{"formula": "MnP-type RhSi", "xc": "r2SCAN with spin–orbit coupling", "remark": "not checked against measurements", "electron-phonon coupling constant λ": 0.324, "transport e-ph coupling strength in the a direction, λ_tr,a": 0.372, "λ_tr (∥ b)": 0.310, "λ_tr,c": 0.355, "ω_log [meV]": 15.0}
{"formula": "Ti3AlC(001)/a-HfO2/Ti3AlC(001) stack", "case": "O atom (bonded to 2 Hf at 2.00 to 2.05 Å and 1 Ti at 2.02 Å; 2.0 Å into the amorphous HfO2 from the electrode's outer plane) in a stack", "xc": "LAK ΔSCF on r2SCAN geometries", "remark": "atoms' shifts narrowly missed their lab check; one small model of the interface; the stack's own moments are left out; the shift's zero is unsure by a few tenths of an eV", "O 1s BE shift (reference: mean peak position in amorphous HfO2, 3–5.5 Å from the metal) [eV]": -0.60}
{"formula": "WB4", "sg": "P63/mmc", "xc": "r2SCAN+rVV10//rev-vdW-DF2", "remark": "not checked against measurements", "formation energy [eV atom⁻¹]": -0.2}
{"formula": "(2×2)-O_fcc/Ir(111) at θ_O = 0.25", "case": "Si atom (bonded to 2 H, and to O and Ir of the surface) of intact adsorbed SiH2, surface coverage 0.98 nm⁻²", "xc": "PBEsol ΔSCF on r2SCAN+rVV10 geometries", "remark": "its lab check passed, but had no case like this; at best metastable, as a reacted form is lower; a bond of the surface opens", "Si 2p3/2 core-level binding energy (CLBE, Fermi-level reference, aligned to one measured peak) [eV]": 99.52}
{"formula": "4H-SiC", "case": "fluorine substituting for carbon paired with interstitial fluorine, 4H polytype, charge +1, spin 1/2, on the quasi-cubic site of C, about C1 symmetry, nucleus: Si with 4 C at 1.89 to 1.91 Å, 3.26 Å from the atom with the most spin", "xc": "r2SCAN on HSE06 geometries", "remark": "probably depends on the cell's size", "net unpaired spin inside the atomic Voronoi polyhedron [electrons]": 0.018}
{"formula": "rutile GeO2", "case": "silicon substituting for oxygen", "xc": "DD-RSH-CAM", "remark": "the host's gap may be too wide", "(2+/4+) CTL above the VBM [eV]": 3.44, "(2+/4+) CTL below the CBM [eV]": 1.79, "(0/2+) CTL above the VBM [eV]": 4.39, "(0/2+) CTL below the CBM [eV]": 0.85}
{"formula": "NH2/NH-terminated amorphous Si3N4 (4.3 NH2/nm², 4.3 NH/nm²)", "case": "reaction N-H* + HfCl4 → N-HfCl3* + HCl, in-plane cell area 1.16 nm²", "xc": "HSE06-D3(BJ)//r2SCAN+rVV10", "remark": "not checked against measurements; its edge-sharing tetrahedra may be unusually reactive; one patch of a glass that a learned potential made; the slab has a lower form", "adsorbed-product state energy with respect to the isolated reactants [eV]": -1.51, "reaction energy from the separated reactants to the separated products [eV]": -1.02, "energy required to desorb the gaseous product [eV]": 0.49}
{"formula": "gaseous NbF3Cl2", "case": "name: dichlorotrifluoroniobium", "xc": "binary-encounter-Bethe (BEB) theory on Hartree-Fock orbitals with an ωB97M-V threshold", "remark": "not checked against measurements; Hartree-Fock's electronic state may differ from DFT's", "electron-impact TICS at 200 eV [Å²]": 9.84, "electron-impact TICS at 500 eV [Å²]": 6.18, "electron-impact TICS at 1000 eV [Å²]": 3.86}
{"formula": "(0001)-oriented wurtzite Al0.67Sc0.33N between shorted (110)-oriented tungsten electrodes", "case": "8 cation layers thick, ordered alloy with zigzag minority-cation chains, bcc W strained to match the film, abrupt interfaces, single domain", "xc": "TASK on r2SCAN+rVV10 geometries", "remark": "not checked against measurements", "out-of-plane internal field E_int in the film (positive if parallel to the polarization) [MV/cm]": 3.2}
{"formula": "dissociation of adsorbed C2H5 into C2H4* and H* on Si-terminated t-MoSi2(112) (tetragonal)", "xc": "rev-vdW-DF2", "remark": "this method missed its lab check", "reaction barrier measured from the adsorbed reactant [eV]": 1.82}
{"formula": "InSb", "sg": "F-43m", "case": "slip by 1/2[1-10] on (111), in the shuffle set, under 2% tensile biaxial strain in the plane", "xc": "DFT-r2SCAN", "magnitude of the slip vector [angstrom]": 4.728}
{"formula": "monoclinic HfO2(-111) bearing 2.3 terminal and 2.3 bridging OH groups per nm², after uptake of 3.1 HF per nm²", "case": "reaction HF(g) → HF(surface, split or whole), 1.31 nm² slab cell", "xc": "rev-vdW-DF2//r2SCAN+rVV10", "remark": "not checked against measurements", "avg. reaction energy, zero to current coverage [eV]": -1.64, "ΔE_r averaged over the coverage interval starting at 1.5 nm⁻² and ending at this coverage [eV]": -1.58}
{"formula": "reaction SiN(CH3)2* → N(CH3)2* + Si* on Ru/Si-terminated CsCl-type RuSi(110)", "xc": "harmonic transition-state theory on optB88-vdW//rev-vdW-DF2", "remark": "the same calculation in rev-vdW-DF2 missed its lab check on barriers", "log10(k_1/s⁻¹), forward step, T = 200 °C": 0.7, "log10(k_1/s⁻¹), forward step, T = 300 °C": 2.7, "log10(k_1/s⁻¹), forward step, T = 400 °C": 4.1, "lg(k_rev/s⁻¹) at 300 °C, site-normalised, unit coverages": 12.2}
{"formula": "InF3(01-12)", "case": "reaction In* + 3 F* + 3 Si(CH3)3(OCH3)(g) → In vacancy + In(OCH3)3(g) + 3 SiF(CH3)3(g) at a top In atom (originally bonded to 6 F), 1.17 nm² cell", "xc": "r2SCAN+rVV10", "remark": "this method missed its lab check on which materials etch", "overall reaction energy per removed atom [eV]": 4.50}
{"formula": "88-degree asymmetric boundary where the (9 2 -1) face of one C11b WSi2 grain meets the (-4 3 -19) face of another", "xc": "DFT-r2SCAN", "r_max of the interstitial voids (to the nearest nucleus) [angstrom]": 2.29}
{"formula": "GeSi3", "sg": "P-4m2", "case": "lead substituting for germanium, ordered alloy", "xc": "r2SCAN with HSE06 band edges", "remark": "this method missed its lab check", "sole stable charge state [e]": 0.00}
{"formula": "amorphous indium gallium zinc oxide with an atomic ratio of In:Ga:Zn = 2:1:3", "case": "O atom (bonded to 2 In and 2 Zn; 3.24 Å from the defect) at an O vacancy (charge +2; the missing O was bonded to 2 In and 2 Zn; nearest metals Zn at 2.5 Å, Zn at 2.5 Å, In at 2.5 Å, In at 3.0 Å and Zn at 3.1 Å)", "xc": "DFT-r2SCAN", "remark": "such values missed their lab check; a learned potential made the glass", "C_Q (e²qQ/h) of ¹⁷O [MHz]": -2.23, "EFG asymmetry parameter η": 0.26}
{"formula": "Ni(Me-amd)2 adsorbed on Si-terminated NiSi2(111)", "case": "Me-amd: N,N'-dimethylacetamidinate", "xc": "optB88-vdW//rev-vdW-DF2", "remark": "the same calculation in rev-vdW-DF2 missed its lab check", "surface binding energy of the adsorbate, E_b (negative if bound) [eV]": -4.10, "formation energy relative to Ni(s), CH4(g), NH3(g) and H2(g) [eV]": 6.11}
{"formula": "SiH2OC(CH3)(CHC(CH3)(O)) adsorbed on Mo(321)", "xc": "rev-vdW-DF2", "remark": "this method missed its lab check", "ΔE_f [CH4(g)/H2O(g)/SiH4(g)/H2(g) reference] [eV]": 0.32}
{"formula": "Ru(11-20) surface of hcp Ru with one chemisorbed F atom per cell", "case": "slab cell with in-plane area A = 80 Å^2", "xc": "LAK + Boltzmann transport", "remark": "the same calculation in r2SCAN missed its lab check", "fraction of drift momentum lost in surface scattering, 1 - p (0 if specular)": 0.730, "dρ/d(1/t) per surface in the thick-film limit, averaged over transport directions [μΩ cm nm]": 5.61, "resistivity size-effect coefficient per surface, Δρ × t, thick-film limit, transport along [0001] [μΩ cm nm]": 2.90, "resistivity size-effect coefficient per surface, Δρ × t, thick-film limit, transport along [1-100] [μΩ cm nm]": 8.31, "per-defect diffuse scattering cross section [Å²]": 6.8, "ρt (defective) − ρt (clean), scaled to an areal defect density of 1 nm⁻² [μΩ cm nm]": 0.52}
{"formula": "polar orthorhombic (Pca21) HfO2 with Mo on 12.5% of the cation sites and compensating vacancies on 6.25% of the cation sites", "case": "stress-free, one quasi-random Hf26Mo4O64 cell", "xc": "r2SCAN+rVV10", "ε_r^S (static, mean)": 25.5, "κ along the long axis a (static, fixed strain)": 21.3, "low-frequency dielectric constant along [010], clamped cell": 26.9, "static dielectric constant along the polar c axis at fixed strain": 28.2}
{"formula": "gas-phase dissociative ionization e⁻ + BCl2(NEt2) → BCl2⁺ + NEt2 + 2 e⁻", "xc": "ωB97M-V//ωB97X-D3(BJ)", "remark": "not checked against measurements", "0 K thermochemical threshold energy [eV]": 12.62}
{"formula": "hydrolytic cleavage of the germanium–oxygen bond of the GeO2 model compound GeCl3-OGeH3 by H3O⁺ in aqueous acid", "case": "plus 3 explicit H2O, etchant conc. 1 M, proceeding associatively", "xc": "r2SCAN-D4/SMD//B3LYP-D4", "remark": "this method missed its lab check", "largest free energy barrier at 25 °C measured from the reactants or any preceding minimum [kJ/mol]": 63.5, "log10 of the reaction rate per bond in 1/s from the Eyring equation at 25 °C with 1 M etchant": 1.7}
{"formula": "Ti(N(CH3)2)Cl2 adsorbed on Al-terminated γ-TiAl(110)", "xc": "r2SCAN+rVV10//rev-vdW-DF2", "remark": "the same calculation in rev-vdW-DF2 missed its lab check; the slab's lower magnetic state isn't used", "ΔE_form, energy zero set by solid Ti and CH4, NH3, HCl and H2 gases [eV]": -3.26}
{"formula": "hexagonal La2O3", "case": "carbon substituting for oxygen, charge state -1, S = 1/2, on the O site with 6 La neighbors at an average of 2.73 Å, approximately D_3d symmetry", "xc": "DFT-HSE06", "net spin magnetization summed over all C sites [electrons]": 0.80, "net spin magnetization summed over all La sites [electrons]": 0.12, "net spin magnetization summed over all O sites [electrons]": 0.08}
{"formula": "Chevrel phase InMo6Se8", "case": "DFT-r2SCAN optimised crystal structure", "xc": "HSE06 + Boltzmann transport with a constant mean free path", "remark": "the same calculation in r2SCAN missed its lab check; a component's sign depends on the scattering that is assumed", "normal Hall coefficient at 295 K (low field along a, negative for n-type conduction) [×10⁻¹⁰ m³/C]": 6.81, "ordinary Hall resistivity per unit field ρ_H/B at 295 K for weak B along c (negative for electron-like conduction) [×10⁻¹⁰ m³/C]": -3.17, "direction-averaged ordinary low-field Hall coefficient R_H at 295 K (negative for electrons) [×10⁻¹⁰ m³/C]": 3.48}
{"formula": "anatase polymorph of TiO2 with 1 Ga and 1 Ta incorporated substitutionally at Ti sites for every 8 formula units", "case": "lowest in energy of the arrangements tried, relaxed to σ_ij = 0, P-42m space group, indexed on the ideal anatase cell with a ≤ b", "xc": "DFT (LDA)", "remark": "the same calculation in PBEsol on the r2SCAN+rVV10 structure missed its lab check", "electronic contribution to the permittivity along a": 6.28, "optical dielectric constant along the b axis": 6.28, "high-frequency relative permittivity parallel to the c axis": 5.76}
{"formula": "CH2CHCHC adsorbed on Rh(111)", "xc": "r2SCAN+rVV10//rev-vdW-DF2", "remark": "the same calculation in rev-vdW-DF2 missed its lab check; the slab's lower magnetic state isn't used", "energy of formation from CH4(g) and H2(g) [eV]": 3.48}
{"formula": "CH3CHNCH3* on Cu(111)", "xc": "detailed balance with unit sticking on r2SCAN+rVV10//rev-vdW-DF2", "remark": "the same calculation in rev-vdW-DF2 missed its lab check on binding energies", "log10(k_des/s⁻¹) at 200 °C": 6.9, "log10(k_des/s⁻¹) at 300 °C": 8.5, "log10(k_des/s⁻¹) at 400 °C": 9.6}
{"formula": "W", "sg": "Im-3m", "case": "interstitial fluorine", "xc": "RPBE", "remark": "not checked against measurements", "relative formation energy of F (most stable site = 0) [eV]": 0.78}
{"formula": "surface step CCN(ads) → CN(ads) + C(ads) on C54-phase TiSi2(111) with Si termination", "xc": "optB88-vdW//rev-vdW-DF2", "remark": "the same calculation in rev-vdW-DF2 missed its lab check; the surface itself rearranges", "reaction barrier measured from the adsorbed reactant [eV]": 0.88}
{"formula": "bare a-InGaZnO4", "case": "surface Zn atom (bonded to 3 O, and to F of the adsorbate; 1.7 Å below the adsorbate-free surface's top heavy atom) beside reacted CF2 (split into CF (on Ga and O) and F (on Ga and Zn)), surface coverage 0.86 nm⁻²", "xc": "PBEsol ΔSCF on r2SCAN+rVV10 geometries", "remark": "its lab check passed, but had no case like this; one small patch, and a learned potential made the glass; its calibration, in a metal, may not carry over; other products may be lower", "binding energy E_b of the zinc 2p3/2 level with respect to the vacuum level of the surface without adsorbates (calibrated to one measured line) [eV]": 1027.45}